Simulation summary

Task: estimate the r2SCAN meta-GGA result for orthorhombic TiSi2 (titanium disilicide) [#63] (C49 structure, axes a < c < b, shear on (001) along [100], all other stresses relaxed) (remark: past the first instability in r2SCAN).
Answer: shortest interatomic distance d(Si–Si) at the highest stress for pairs that were neighbours before straining 2.36 Å, longest Si–Si bond length at peak stress (bonds as defined in the unstrained crystal) 2.87 Å, shortest Ti–Si bond length at peak stress among bonds present in the unstrained crystal 2.44 Å and maximum Ti–Si bond length at peak stress (bonds as defined in the unstrained crystal) 2.94 Å